Calculated properties

HSE06 hybrid DFT run on α-Mg3Bi2 [P-3m1], Cu on Mg's site, site 2d at 1/3 2/3 0.37 finished: ε(0/-1) − Ev = 0.00 eV, Ec − ε(0/-1) = 0.24 eV
PBE0 run on monoclinic HfO2 [P21/c], Si on Hf's site next to Y on Hf's site (remark: some electrons of Si_Hf–Y_Hf(-2) may be the host's own) finished: ε(-1/-2) − Ev = 5.46 eV